{"compound": "tetragonal CdP2", "method": "r²SCAN+rVV10", "lattice thermal conductivity in its best direction at 300 K by the Boltzmann equation in r2SCAN [W/(m K)]": 8.43}
{"compound": "In7GaAs8", "space_group": "F-43m", "method": "r²SCAN+rVV10", "lattice thermal conductivity in its best direction at 300 K by the Boltzmann equation in r2SCAN [W/(m K)]": 17.34}
{"compound": "ZnSnSbP", "space_group": "No. 24", "system": "temperature: 300", "method": "r²SCAN+rVV10", "lattice thermal conductivity in its best direction at 300 K by the Boltzmann equation in r2SCAN [W/(m K)]": 14.45, "mean lattice thermal conductivity with one isotope of each element at 300 K by the Boltzmann equation in r2SCAN [W/(m K)]": 13.41, "share of the heat-carrying phonons' scattering that is by four-phonon collisions at 300 K by the Boltzmann equation in r2SCAN [%]": 13.0, "free path beyond which half of the heat is carried at 300 K by the Boltzmann equation in r2SCAN [nm]": 189.7, "lattice thermal conductivity along a at 300 K by the Boltzmann equation in r2SCAN [W/(m K)]": 13.28, "lattice thermal conductivity along b at 300 K by the Boltzmann equation in r2SCAN [W/(m K)]": 14.45}
{"compound": "rock-salt SrO", "method": "DFT (r2SCAN)", "lattice thermal conductivity in its best direction at 300 K by the Boltzmann equation in r2SCAN [W/(m K)]": 13.41}
{"compound": "beta-Ge3N4", "space_group": "P63/m", "method": "DFT (r2SCAN)", "lattice thermal conductivity in its best direction at 300 K by the Boltzmann equation in r2SCAN [W/(m K)]": 104.25}
{"compound": "RhPBr2", "space_group": "No. 12", "system": "temperature: 300", "method": "r²SCAN+rVV10", "lattice thermal conductivity in its best direction at 300 K by the Boltzmann equation in r2SCAN [W/(m K)]": 11.88, "mean lattice thermal conductivity with one isotope of each element at 300 K by the Boltzmann equation in r2SCAN [W/(m K)]": 7.19, "share of the heat-carrying phonons' scattering that is by four-phonon collisions at 300 K by the Boltzmann equation in r2SCAN [%]": 7.0, "free path beyond which half of the heat is carried at 300 K by the Boltzmann equation in r2SCAN [nm]": 42.1, "lattice thermal conductivity along a at 300 K by the Boltzmann equation in r2SCAN [W/(m K)]": 9.58, "lattice thermal conductivity along b at 300 K by the Boltzmann equation in r2SCAN [W/(m K)]": 1.12}
{"compound": "BiGaTeO6", "space_group": "No. 149", "method": "DFT (r2SCAN)", "lattice thermal conductivity in its best direction at 300 K by the Boltzmann equation in r2SCAN [W/(m K)]": 6.02, "rise in the lattice thermal conductivity in r2SCAN at 300 K with one isotope of each element [%]": 0.44}
{"compound": "ZnWO4", "space_group": "No. 13", "method": "DFT (r2SCAN)", "lattice thermal conductivity in its best direction at 300 K by the Boltzmann equation in r2SCAN [W/(m K)]": 6.43}
{"compound": "MgAl2SiN4", "space_group": "Pmn21", "system": "temperature: 300", "method": "r²SCAN+rVV10", "lattice thermal conductivity in its best direction at 300 K by the Boltzmann equation in r2SCAN [W/(m K)]": 109.76, "mean lattice thermal conductivity with one isotope of each element at 300 K by the Boltzmann equation in r2SCAN [W/(m K)]": 110.38, "share of the heat-carrying phonons' scattering that is by four-phonon collisions at 300 K by the Boltzmann equation in r2SCAN [%]": 2.0, "free path beyond which half of the heat is carried at 300 K by the Boltzmann equation in r2SCAN [nm]": 270.2, "lattice thermal conductivity along a at 300 K by the Boltzmann equation in r2SCAN [W/(m K)]": 105.41, "lattice thermal conductivity along b at 300 K by the Boltzmann equation in r2SCAN [W/(m K)]": 101.59}
{"compound": "La2TiO5", "space_group": "No. 63", "method": "DFT (r2SCAN)", "lattice thermal conductivity in its best direction at 300 K by the Boltzmann equation in r2SCAN [W/(m K)]": 4.68}
{"compound": "KLaTe2", "space_group": "No. 166", "method": "DFT (r2SCAN)", "lattice thermal conductivity in its best direction at 300 K by the Boltzmann equation in r2SCAN [W/(m K)]": 3.22}
{"compound": "YBi(PO4)2", "space_group": "No. 119", "method": "DFT (r2SCAN)", "lattice thermal conductivity in its best direction at 300 K by the Boltzmann equation in r2SCAN [W/(m K)]": 9.29}